Task: estimate the SevenNet-l3i5 (machine-learned potential) result for monoclinic ordered Sn0.25Si0.25Ge0.5SSe in Pm (remark: doubtful: it includes the strain energy of another functional's geometry).
Answer: mixing enthalpy with respect to P21/m SnGeS2Se2 and P21/m SiGeS2Se2 12.43 meV atom⁻¹